Compound & Space group & System & Method & Remark & Lowest plasmon energy for the most conductive or the average polarisation [eV] \\
\hline
Cu$_2$SeS & P4/nmm & - & r²SCAN, for the best-conducting or the mean polarisation & - & 2.06 \\
ScZr7N8 & P-6m2 & - & r²SCAN+rVV10, for the best-conducting or the mean polarisation & above a zero of ε1 at 2.47 eV that is too damped to count & 13.99 \\
AgCd7Ga27Al5N32 & P3m1 & wavelength: 555, thickness: 200 & r²SCAN, for the best-conducting or the mean polarisation & above a zero of ε1 at 0.60 eV that is too damped to count & 18.46 \\
Li3SnTe & P4/nmm & wavelength: 555, thickness: 200 & PBEsol, for the best-conducting or the mean polarisation & above a zero of ε1 at 0.77 eV that is too damped to count & 12.82 \\